{"compound": "(010)-oriented Ag1 Pt1 Y1 surface", "space_group": "#63", "system": "19.0 Å film", "method": "PBEsol", "work function [eV]": 2.65}
{"compound": "Pd1 Pt1 S1 Te3", "system": "Ni-for-Pt substitution in a sheet, 1 in 4", "method": "LDA", "remark": "doubtful", "work function [eV]": 4.63}
{"compound": "(101)-oriented rutile-type WO2 surface", "system": "9.4 Å film", "method": "r2SCAN", "work function [eV]": 3.90, "experiment": "WO2 (P21/c): work function 4.95 eV"}
{"compound": "(101)-oriented Pd4 Si4 Sr1 surface", "space_group": "#87", "system": "8.0 Å film", "method": "mBEEF", "work function [eV]": 4.58}
{"compound": "(11-20)-oriented Au1 Co1 O2 surface", "space_group": "#166", "system": "4.3 Å film", "method": "r2SCAN", "work function [eV]": 4.96}
{"compound": "(100)-oriented Cr1 Mo1 W1 surface", "space_group": "#129", "system": "4.6 Å film", "method": "HSE12s+SOC", "work function [eV]": 3.86}
{"compound": "Ag2ClF2", "space_group": "Fddd", "system": "(001) surface, 7.1 Å film", "method": "HSE06", "work function [eV]": 6.84}
{"compound": "(100)-oriented Ba1 In3 Zn1 surface", "space_group": "#107", "system": "9.4 Å film", "method": "PBEsol", "work function [eV]": 3.64}
{"compound": "Au1 Ca4 Pt1", "system": "film with its surfaces parallel to the (001) planes, about 11 Å thick (on the ordered crystal's own axes), with Cd for the outermost Ca", "method": "PBEsol", "work function [eV]": 3.07}
{"compound": "(001)-oriented Mn2 Ni4 Zn3 surface", "space_group": "#12", "system": "22.1 Å film", "method": "HSE06", "remark": "doubtful", "work function [eV]": 3.98}
{"compound": "KAgInCl6", "space_group": "C2", "system": "(100) surface, 10.4 Å film", "method": "HSE06", "work function [eV]": 6.78}
{"compound": "(001)-oriented B1 Cr1 W1 surface", "space_group": "#62", "system": "10.6 Å film", "method": "PBEsol", "work function [eV]": 4.60}
{"compound": "(110)-oriented Pt3 Rh1 Ru4 surface", "space_group": "#99", "system": "5.7 Å film", "method": "LDA", "work function [eV]": 5.23}
{"compound": "(110)-oriented Ir5 Nb4 V1 surface", "space_group": "#123", "system": "8.0 Å film", "method": "HISS", "work function [eV]": 4.59}
{"compound": "(100)-oriented Nb1 Ni1 Ta1 surface", "space_group": "#70", "system": "6.3 Å film", "method": "r²SCAN+SOC", "work function [eV]": 4.33}
{"compound": "(001)-oriented P1 Rh1 Ta1 surface", "space_group": "#62", "system": "3.6 Å film", "method": "HSE06", "work function [eV]": 3.99}
{"compound": "Ga1 Ni3 Te2", "system": "two-dimensional structure", "method": "r2SCAN", "work function [eV]": 4.36}
{"compound": "(10-10)-oriented N1 Zr3 surface", "space_group": "#167", "system": "8.1 Å film", "method": "r²SCAN+D3(BJ)-ATM", "work function [eV]": 3.04}
{"compound": "(010)-oriented Cr1 Ir1 Ni1 surface", "space_group": "#11", "system": "4.2 Å film", "method": "vdW-DF-cx", "work function [eV]": 4.89}
{"compound": "Mo1 Ta1 W2", "system": "film with its surfaces parallel to the (010) planes, about 11 Å thick (on the ordered crystal's own axes), with Ru for the outermost Mo", "method": "PBEsol", "work function [eV]": 4.68}
{"compound": "(001)-oriented Cr2 Pt8 V1 surface", "space_group": "#71", "system": "17.3 Å film", "method": "HSE06", "work function [eV]": 4.98}
{"compound": "(010)-oriented In1 Ti2 surface", "space_group": "#63", "system": "14.4 Å film", "method": "HSEsol", "work function [eV]": 4.31}
{"compound": "(001)-oriented Mg1 N5 Ti4 surface", "space_group": "#71", "system": "22.4 Å film", "method": "HSE06", "work function [eV]": 3.16}
{"compound": "(001)-oriented NaCl-type PuSb surface", "system": "12.3 Å film", "method": "mTASK", "work function [eV]": 3.84}
{"compound": "(110)-oriented Fe1 Li1 Pt1 Ti1 surface", "space_group": "#216", "system": "6.2 Å film", "method": "r²SCAN+rVV10", "remark": "doubtful", "work function [eV]": 3.93}
{"compound": "(0001)-oriented Mo4 V1 surface", "space_group": "#166", "system": "8.9 Å film", "method": "mBEEF", "work function [eV]": 3.95}
{"compound": "Sc4Co2Au", "space_group": "R-3m", "system": "(0001) surface, 7.1 Å film", "method": "WC", "work function [eV]": 1.96}
{"compound": "(110)-oriented Ru1 Sn1 surface", "space_group": "#221", "system": "4.5 Å film", "method": "vdW-DF3-opt1", "work function [eV]": 4.81}
{"compound": "(101)-oriented B2 Fe1 Mn2 surface", "space_group": "#127", "system": "6.4 Å film", "method": "r2SCAN", "remark": "doubtful", "work function [eV]": 4.26}
{"compound": "(100)-oriented Au2 Pd1 Zn6 surface", "space_group": "#12", "system": "16.7 Å film", "method": "HSE06", "work function [eV]": 4.13}
{"compound": "(110)-oriented Co2 Pt3 surface", "space_group": "#139", "system": "7.6 Å film", "method": "r2SCAN", "work function [eV]": 5.17}
{"compound": "(001)-oriented Ag1 Ru5 Y6 surface", "space_group": "#71", "system": "14.3 Å film", "method": "TASK", "work function [eV]": 3.21}